DFT results

Gallium-site tungsten (site 2 of 2) in Ga4CaO7 (C2/c, no. 15) (1 in every 8 substituted) was studied in PBE0, where its computed widest gap near the Fermi level equals 3.187 eV, its computed gap between filled and empty levels equals 1.967 eV, its net spin moment of the cell equals 1 μB and its largest spin moment on one atom equals 0.463 μB.
Within BEEF-vdW, Al substituting for Co in HfCoSi (Pnma) (1 in 8) is found to have a substitution energy of 0.8 eV.
Within GGA-PBEsol, the (110) surface of MnRuNiAl (F-43m) (6.2 Å film) is found to have a surface energy of 2.3 J/m².
FeBaSi3 (I4mm, no. 107) was studied in HISS, where its computed band gap equals 0.0 eV.